Computed values

According to DFT-PBEsol, TiTaSi$_{2}$ (titanium tantalum silicide) [No. 166] has a density of states within about 0.4 eV of the Fermi level of 0.562 states/eV per atom.

At the optB88-vdW level, ordered Hf$_{0.5}$Zr$_{0.5}$W$_{2}$ [No. 216] shows a density of states within about 0.4 eV of the Fermi level of 0.484 states/eV per atom.

At the DFT (LDA) level, a Bi-for-Mn substitution in CdMnO$_{2}$ (cadmium manganese oxide) [No. 166] (1 of 7 replaced) (remark: not the ground state) shows a density of states within about 0.4 eV of the Fermi level of 0.109 states/eV per atom, a spin polarisation near the Fermi level of -10.80 %, a net spin moment of the cell of 29.73 μB and a largest spin moment on one atom of 4.690 μB.

According to DFT-PBEsol, W$_{2}$As$_{3}$ (tungsten arsenide) [No. 12] has a density of states within about 0.4 eV of the Fermi level of 0.399 states/eV per atom.

At the GFN1-xTB (tight binding) level, a Sb-for-Si substitution (site 4 of 4) in MoSi$_{4}$C$_{5}$ [No. 156] (1 of 16 replaced) shows a density of states within about 0.4 eV of the Fermi level of 0.297 states/eV per atom.

According to DFT-PBEsol, ordered CuAl$_{0.5}$In$_{0.5}$SnO$_{4}$ [No. 12] has a density of states within about 0.4 eV of the Fermi level of 0.228 states/eV per atom, a spin polarisation near the Fermi level of -34.32 %, a largest spin moment on one atom of 0.205 μB and an energy of mixing from CuInSnO4 and CuAlSnO4 in the Imma structure of 7.012 meV/atom.

At the DFT-PBEsol level, a neutral missing Ti atom (site 2 of 2) in ordered TiSi$_{0.5}$Ge$_{0.5}$ [No. 47] (32-atom host supercell) shows a density of states within about 0.4 eV of the Fermi level of 0.667 states/eV per atom.

At the LDA (VWN) level, CoNi$_{2}$Si$_{6}$ (cobalt nickel silicide) [No. 164] shows a density of states within about 0.4 eV of the Fermi level of 0.215 states/eV per atom.

According to GFN1-xTB (tight binding), Ge$_{2}$CSi$_{5}$ [No. 6] has a density of states within about 0.4 eV of the Fermi level of 0.170 states/eV per atom.

At the WC level, Cl substituting for C in rock-salt TaC [Fm-3m] (1 in 16) shows a density of states within about 0.4 eV of the Fermi level of 0.304 states/eV per atom.

At the DFT (LDA) level, neutral Hf on the Ta site (site 1 of 2) in ordered Hf$_{0.5}$Zr$_{0.5}$TaSi$_{2}$ [No. 25] (32-atom host supercell) shows a density of states within about 0.4 eV of the Fermi level of 0.488 states/eV per atom.

According to DFT-PBEsol, the W-Mo compound WMo$_{2}$ [No. 164] (biaxial ε$_{∥}$ = +1.2% in (0001) ∥ {111}_cubic) has a density of states within about 0.4 eV of the Fermi level of 0.609 states/eV per atom.